Calculated properties

- amorphous Al$_2$O$_3$ film surface with an areal OH density of 7.2/nm², Mo(CO)6 adsorbed on a full inhibitor layer of benzotriazole (bound by benzotriazole + OH* → C6H4N3* + H2O; 3.6 per nm²), supercell area of 1.11 nm²: rev-vdW-DF2//r²SCAN+rVV10 (remark: not checked against measurements; one patch of a glass that a learned potential made; the slab has a lower form) non-dissociative adsorption energy (negative if bound) -0.48 eV
- elementary step CHCHCCHO* + O* → CHCHCCO* + OH* on Cu(111): harmonic transition-state theory on optB88-vdW//rev-vdW-DF2 (remark: the same calculation in rev-vdW-DF2 missed its lab check on barriers) log10 of the forward rate coefficient in s⁻¹ per surface site at 200 °C, for unit coverages of the reactants -0.7, log10 of the forward rate coefficient in s⁻¹ per surface site at 300 °C, for unit coverages of the reactants 1.8, log10 of the forward rate coefficient in s⁻¹ per surface site at 400 °C, for unit coverages of the reactants 3.5, base-10 logarithm of the per-site reverse rate constant in s⁻¹ at 300 °C and unit coverages -1.3
- Zr$_5$SiSb$_3$ (P6$_3$/mcm, hexagonal), DFT-r2SCAN optimised crystal structure: PBEsol + Boltzmann transport with a constant mean free path (remark: the same calculation in r2SCAN missed its lab check) apparent carrier conc. n$_{Hall}$ at 295 K (from magnitude of avg. R$_H$) 0.464 ×10²² cm⁻³, 295 K Hall mobility per nm of MFP 4.55 cm2/V·s
- Co native oxide surface model: wurtzite CoO(0001), 5.7 OH/nm², all bridging, inhibitor layer of (dimethylamino)trimethylsilane (bound by SiMe3(NMe2) + H* → SiC3H9* + C2H7N), supercell area of 1.40 nm²: HSE06-D3(BJ)//r²SCAN+rVV10 (remark: r2SCAN+rVV10 missed its lab check on layers' densities and losses; this layer may not form) ΔE per molecule added, θ = 0 → 0.7 nm⁻² -0.98 eV, ΔE per molecule added, θ = 0.7 → 1.4 nm⁻² -0.98 eV, ΔE per molecule added, θ = 1.4 → 2.1 nm⁻² -1.20 eV, ΔE per molecule added, θ = 2.1 → 2.8 nm⁻² -1.32 eV, ΔE per molecule added, θ = 2.8 → 3.6 nm⁻² 0.96 eV
- an isolated pair of neutral Ga and Ir atoms, lowest electronic state found, spin-unrestricted: scalar-relativistic r²SCAN (remark: spin-contaminated, so the true ground state's may differ) net unpaired electron count at an internuclear distance of 1.5 Å 0.00
- pre-reactive complex for the protonolysis reaction Al(CH$_3$)$_2$Cl + CH$_3$OH → Al(CH$_3$O)(CH$_3$)Cl + CH$_4$ in the gas phase, spin-zero state: PW6B95-D3(BJ)//ωB97X-D3(BJ) (remark: not checked against measurements) ΔH(298 K) relative to separated reactants -92.0 kJ/mol
- CH$_3$C(N)NH$_2$/CoAl(110) with mixed Al/Co termination: RPBE//rev-vdW-DF2 (remark: the same calculation in rev-vdW-DF2 missed its lab check) formation energy w.r.t. CH$_4$(g) + NH$_3$(g) + H$_2$(g) 2.44 eV
- isolated slab with 8 metal-atom layers built from bulk Fm-3m ZrO$_2$ in the (110) orientation, adsorbate density 2 H$_2$O/36 Å² on each face: r²SCAN on r²SCAN+rVV10 geometries (remark: not checked against measurements; the film left that phase as it relaxed, and what it became depends on the search) surface excess energy per unit area relative to the parent crystal and gaseous H$_2$O at 0 K, averaged over both sides -0.243 J m-2, total energy referenced to the bulk monoclinic (P21/c) crystal and isolated H$_2$O molecules at T = 0 K 98.5 meV per cation
- Si (silicon), S-Cl pair ($\mathrm{S_{Si}}$–$\mathrm{Cl_{i}}$), spin state with total moment 0 μB for defect charge +1 and 1 μB for defect charge 0: r2SCAN (remark: it has rearranged away from the named sites; from an extrapolated curve; such values missed their lab check) relaxation energy in charge state 0, from the equilibrium geometry of charge state +1 0.21 eV
- amorphous SiO$_2$ film surface with an areal OH density of 4.1/nm², dicarbonyl(cyclopentadienyl)cobalt adsorbed, supercell area of 1.45 nm²: optB88-vdW//r²SCAN+rVV10 (remark: not checked against measurements; one patch of a glass that a learned potential made; the slab has a lower form) non-dissociative adsorption energy (negative if bound) -1.13 eV
- InGaZnO4 (P2/m), Li on Zn's site next to N on O's site, Ga and Zn ordered in rows, charge +3, spin 1/2, on the O site with 2 Ga and 2 Zn at a mean 1.99 Å, about C1 symmetry, nucleus: Ga with 5 O at 1.84 to 2.11 Å, 2.67 Å from the atom with the most spin: HSE06 (remark: the isotropic part lacks core polarization) ⁶⁹Ga principal hyperfine coupling constant (smallest in magnitude) 49.5 MHz, intermediate-magnitude principal value of the ⁶⁹Ga hyperfine tensor 51.5 MHz, ⁶⁹Ga principal hyperfine coupling constant (largest in magnitude) 61.3 MHz
- 4H-silicon carbide, O-O pair ($\mathrm{O_{C}}$–$\mathrm{O_{C}}$), 4H polytype, charge -1, spin 1/2, on the hexagonal site of C and the hexagonal site of C, about C1 symmetry, nucleus: Si with 3 C at 1.94 to 1.98 Å and 1 Si at 2.35 Å, 2.9 Å from the atom with the most spin: HSE06 (remark: the isotropic part lacks core polarization) A$_{iso}$(²⁹Si) -6.55 MHz, ²⁹Si dipolar hyperfine coupling T (A∥ = a$_{iso}$ + 2T) -7.87 MHz
- amorphous HfO$_2$ film surface with an areal OH density of 6.7/nm², H2O adsorbed on a full inhibitor layer of trimethoxy(propyl)silane (bound by Si(nPr)(OMe)3 + H* → SiC5H13O2* + CH4O; 2.5 per nm²), supercell area of 1.19 nm²: r²SCAN+rVV10 (remark: one patch of a glass that a learned potential made) μ$_{cell}$(after adsorption) − μ$_{cell}$(before adsorption), positive for the positive end outward 0.21 e Å, zero-point correction to the adsorption energy, ΔE$_{ZPE}$ 0.11 eV, ΔS$_{ads}$^harm at 250 °C, 1 bar -144 J/(mol K)
- gaseous GaMe(OH), name: hydroxo(methyl)gallium: r²SCAN-D4//ωB97X-D3(BJ) (remark: not checked against measurements) vertical ionization potential 7.81 eV, adiabatic IE 6.83 eV, electron affinity at the fixed neutral geometry 0.87 eV, adiabatic electron affinity (AEA) 1.24 eV, vertical detachment energy (VDE) of the anion 1.46 eV
- transition state 1 of the Si(OH)$_3$-N(SiH$_3$)$_2$ + OH⁻ reaction in water (Si-N cleavage, silicon nitride cluster model), 3 further explicit waters, etchant at 1 mol/L, associative path; at this point: Si-O forms and H transfer: ωB97M-V/SMD//B3LYP-D4 Wiberg bond index of the Si–N bond to the leaving group 0.70, IAO charge on the central Si atom 1.85 e, intrinsic atomic orbital (IAO) charge of the departing nitrogen -1.34 e, Wiberg index of the developing Si···O bond 0.18
- O-site vacancy in 2:1 Ga:Zn amorphous oxide (cation atomic ratio), avg. over sites: HSE06 (relaxed in HSE06) (remark: a learned potential made the glass; probably too shallow; leaves out levels buried in the valence band, so may be too shallow) E$_d$ − E$_C$ (filled KS defect level), q = 0 -2.36 eV
- F-covered monoclinic ZrO$_2$($\bar{1}$11), 18.0 F atoms/nm², reaction ZrBr2* + 2 F* → Zr vacancy + ZrF2Br2(g) at a top Zr atom (originally bonded to already come out onto the surface, 6.4 Å from its site, and has 6 F), 1.33 nm² supercell with the surface rebuilt: HSE06-D3(BJ)//r²SCAN+rVV10 (remark: not checked against measurements; the surface has many rebuilt forms, and lower ones may exist; the surface is metastable, as it has a lower form) desorption energy (E$_{des}$) of the etch product 2.49 eV
- isolated neutral Ar–Pd diatomic system, lowest electronic state found, classical scattering, repulsive part of the potential, Ar projectile on a stationary Pd target, lab-frame energy: scalar-relativistic r²SCAN (remark: not checked against measurements) nuclear stopping cross-section ε$_n$ at an incident energy of 138 eV 211 eV Å², nuclear stopping cross-section ε$_n$ at an incident energy of 413 eV 393 eV Å², nuclear stopping cross-section ε$_n$ at an incident energy of 1375 eV 712 eV Å², nuclear stopping cross-section ε$_n$ at an incident energy of 4126 eV 1040 eV Å²
- the gas-phase ion-pair formation e⁻ + GaCpMe → GaCp⁺ + CH3⁻ + e⁻: PBE0-D3(BJ)//ωB97X-D3(BJ) (remark: not checked against measurements) thermodynamic threshold energy at 0 K 8.51 eV
- Al$_{0.75}$Sc$_{0.25}$N (wurtzite), Ga content 16.7% of cation sites, fully relaxed, single Al$_{28}$Sc$_{12}$Ga$_8$N$_{48}$ SQS, single domain: r²SCAN+rVV10 (remark: this method missed its lab check) piezoelectric coefficient d$_{33}$ 12.4 pm/V, piezoelectric coefficient d$_{31}$ -4.8 pm/V, piezoelectric coefficient d$_{15}$ -2.8 pm/V, effective d33,f of a film clamped by its substrate, along c 7.77 pm/V
- the gas-phase dissociative ionization e⁻ + PH2(SiH3) → PH2⁺ + SiH3 + 2 e⁻: B2GP-PLYP-D3(BJ)//ωB97X-D3(BJ) (remark: not checked against measurements) thermodynamic threshold energy at 0 K 12.75 eV
- gaseous Ir(OMe)3⁺, doublet, cation of: trimethoxoiridium: ωB97X-D3(BJ) shortest central atom–ligand distance d(Ir–O) 1.788 angstrom, maximum centre-to-ligand Ir–O distance 1.803 angstrom, min ∠O-Ir-O 116 deg, ∠(O–Ir–O)_max 122 deg
- polar orthorhombic (Pca21) HfO2 with uncompensated vacancies on 1.56% of the O sites, (001) film at +2% biaxial strain, Hf32O63 cell: PBEsol (remark: not checked against measurements) lattice parameter a 5.331 angstrom, b-axis lattice constant 5.117 angstrom, unit-cell parameter c 4.972 angstrom
- N$_2$ on the (111) surface of platinum: rev-vdW-DF2 (remark: this method missed its lab check) E$_{ads}$ (negative if bound) -0.31 eV, formation energy referenced to gas-phase NH$_3$ and H$_2$ 1.38 eV